| Crystal | Space group | System | Theory | Result | observed |
|---|---|---|---|---|---|
| ordered Ge0.5Si0.5O2 | Cmmm | -1% uniaxial strain along [100] | DFT-PBEsol | length of lattice vector a 6.002 Å; b-axis lattice constant 6.124 Å; length of lattice vector c 2.795 Å; ρ_calc 5.325 g cm⁻³; mean nearest-neighbour (NN) spacing 1.801 Å; minimum first-shell distance around Si 1.780 Å | - |
| Ru5Pt3 intermetallic | P-6m2 | +2.4% biaxial strain in the (0001) plane | DFT (r2SCAN) | length of lattice vector a 2.791 Å; length of lattice vector c 17.39 Å; ρ_calc 15.44 g cm⁻³; mean nearest-neighbour (NN) spacing 2.660 Å; minimum first-shell distance around Pt 2.723 Å; maximum first-shell bond length around platinum 2.846 Å | - |
| ScGe2SbTe5 | P3m1 | +2% biaxial strain in the (0001) plane | rev-vdW-DF2 | length of lattice vector a 4.299 Å; length of lattice vector c 16.77 Å; ρ_calc 5.876 g cm⁻³; mean nearest-neighbour (NN) spacing 2.950 Å; minimum first-shell distance around Sb 2.992 Å; maximum first-shell bond length around antimony 3.279 Å | - |
| ordered BaZr0.5Ti0.5O3 | P4/mmm | -1.5% biaxial strain in the (001) plane | DFT-PBE | length of lattice vector a 4.091 Å; length of lattice vector c 8.314 Å; ρ_calc 6.084 g cm⁻³; mean nearest-neighbour (NN) spacing 2.188 Å; minimum first-shell distance around O 1.982 Å; maximum first-shell bond length around oxygen 2.176 Å | - |
| InBNP | R3m | - | DFT-PBE | length of lattice vector a 3.395 Å; length of lattice vector c 17.02 Å; ρ_calc 5.004 g cm⁻³; mean nearest-neighbour (NN) spacing 1.823 Å | - |
| RuCu2 | Fm-3m | - | DFT-PBE | length of lattice vector a 5.747 Å; ρ_calc 7.985 g cm⁻³; mean nearest-neighbour (NN) spacing 2.488 Å | - |
| HfZr5N6 (hafnium zirconium nitride) | Pmmm | - | DFT-PBEsol | length of lattice vector a 3.211 Å; b-axis lattice constant 4.544 Å; length of lattice vector c 9.646 Å; ρ_calc 8.478 g cm⁻³; mean nearest-neighbour (NN) spacing 2.262 Å; minimum first-shell distance around Zr 2.268 Å | - |
| ordered CdTe0.75Se0.25 | P-43m | +1% biaxial strain in the (111) plane | DFT-PBE | length of lattice vector a 6.542 Å; ρ_calc 5.407 g cm⁻³; mean nearest-neighbour (NN) spacing 2.781 Å; minimum first-shell distance around Se 2.731 Å; maximum first-shell bond length around selenium 2.740 Å; ε_⊥ (normal to the (111) plane) -0.784 % | - |
| zinc telluride | F-43m | - | DFT-PBEsol | length of lattice vector a 6.066 Å; ρ_calc 5.743 g cm⁻³; mean nearest-neighbour (NN) spacing 2.627 Å; minimum first-shell distance around Zn 2.627 Å; maximum first-shell bond length around zinc 2.627 Å | a = 6.103 Å (cubic), density = 5.641 g/cm³ (sphalerite type, 298 K, X-ray diffraction) |
| HfGe2SiO8 | Imm2 | at 4 GPa | DFT (r2SCAN) | length of lattice vector a 6.209 Å; b-axis lattice constant 6.358 Å; length of lattice vector c 5.839 Å; ρ_calc 6.914 g cm⁻³; mean nearest-neighbour (NN) spacing 1.836 Å; mean bond length between the Hf site and its 6 nearest neighbours 2.020 Å | - |
| VTaSe4 (vanadium tantalum selenide) | Cmmm | -0.75% uniaxial strain along [001] | DFT-PBE | length of lattice vector a 8.688 Å; b-axis lattice constant 8.873 Å; length of lattice vector c 3.545 Å; ρ_calc 6.658 g cm⁻³; mean nearest-neighbour (NN) spacing 2.513 Å; minimum first-shell distance around V 2.475 Å | - |
| ordered Cd0.5Hg0.5S0.75Se0.25 | R3m | - | DFT-PBE | length of lattice vector a 4.264 Å; length of lattice vector c 41.70 Å; ρ_calc 6.080 g cm⁻³; mean nearest-neighbour (NN) spacing 2.589 Å | - |
| KSrHfBiO6 | F-43m | +1.5% biaxial strain in the (111) plane | DFT-PBE | length of lattice vector a 8.403 Å; ρ_calc 6.833 g cm⁻³; mean nearest-neighbour (NN) spacing 2.249 Å; minimum first-shell distance around Sr 2.884 Å; maximum first-shell bond length around strontium 3.008 Å; ε_⊥ (normal to the (111) plane) -1.084 % | - |
| Co2Mn5VO12 (cobalt manganese vanadium oxide) | C2/m | - | PBE+U | length of lattice vector a 10.45 Å; b-axis lattice constant 7.292 Å; length of lattice vector c 7.417 Å; conventional-cell β 133.9 ° | - |
| antiperovskite Fe2Ni2N | P4/mmm | - | DFT-PBE | length of lattice vector a 3.754 Å; length of lattice vector c 3.800 Å; ρ_calc 7.539 g cm⁻³; mean nearest-neighbour (NN) spacing 2.037 Å; minimum first-shell distance around Fe 1.900 Å; maximum first-shell bond length around iron 2.671 Å | - |
| AlAg intermetallic | C2/m | -0.5% biaxial strain in the (100) plane | DFT-PBE | length of lattice vector a 9.805 Å; b-axis lattice constant 2.925 Å; length of lattice vector c 4.759 Å; ρ_calc 6.615 g cm⁻³; mean nearest-neighbour (NN) spacing 2.780 Å; minimum first-shell distance around Ag 2.780 Å | - |
| ordered PbZr0.5Ti0.5O3 | Cm | - | DFT-PBEsol | length of lattice vector a 5.937 Å; b-axis lattice constant 5.771 Å; length of lattice vector c 7.933 Å; ρ_calc 7.936 g cm⁻³; mean nearest-neighbour (NN) spacing 2.011 Å; conventional-cell β 90.23 ° | - |
| SrPbNb2O6 (strontium lead niobium oxide) | P4/mmm | +3% biaxial strain in the (001) plane | DFT-PBE | length of lattice vector a 4.191 Å; length of lattice vector c 8.024 Å; ρ_calc 6.795 g cm⁻³; mean nearest-neighbour (NN) spacing 2.219 Å; minimum first-shell distance around Pb 2.929 Å; maximum first-shell bond length around lead 2.963 Å | - |
| CdZnO2 | Cm | -3% biaxial strain in the (001) plane | DFT-PBE | length of lattice vector a 12.26 Å; b-axis lattice constant 3.341 Å; length of lattice vector c 8.547 Å; ρ_calc 6.138 g cm⁻³; mean nearest-neighbour (NN) spacing 2.056 Å; minimum first-shell distance around Cd 2.156 Å | - |
| RuCo2NiSi8 | C2/m | -1% biaxial strain in the (010) plane | DFT-PBE | length of lattice vector a 12.73 Å; b-axis lattice constant 3.864 Å; length of lattice vector c 6.616 Å; ρ_calc 5.202 g cm⁻³; mean nearest-neighbour (NN) spacing 2.316 Å; minimum first-shell distance around Ru 2.410 Å | - |
| PbTa2O6 | Pnma | +1.6% uniaxial strain along [001] | DFT-PBEsol | length of lattice vector a 10.98 Å; b-axis lattice constant 7.627 Å; length of lattice vector c 5.756 Å; ρ_calc 9.162 g cm⁻³; mean nearest-neighbour (NN) spacing 2.014 Å; minimum first-shell distance around Pb 2.561 Å | - |
| Ca3MnO4F | Cc | - | PBE+U | length of lattice vector a 12.84 Å; b-axis lattice constant 6.443 Å; length of lattice vector c 6.432 Å; conventional-cell β 117.8 ° | - |
| Si3C | P3m1 | +0.8% biaxial strain in the (0001) plane | DFT (r2SCAN) | length of lattice vector a 3.448 Å; length of lattice vector c 17.76 Å; ρ_calc 2.623 g cm⁻³; mean nearest-neighbour (NN) spacing 2.047 Å; minimum first-shell distance around Si 1.922 Å; maximum first-shell bond length around silicon 2.352 Å | - |
| In4AsSb3 | P-4m2 | at 2 GPa | DFT-PBE | length of lattice vector a 4.562 Å; length of lattice vector c 12.77 Å; ρ_calc 5.620 g cm⁻³; mean nearest-neighbour (NN) spacing 2.769 Å; minimum first-shell distance around In 2.694 Å; maximum first-shell bond length around indium 2.817 Å | - |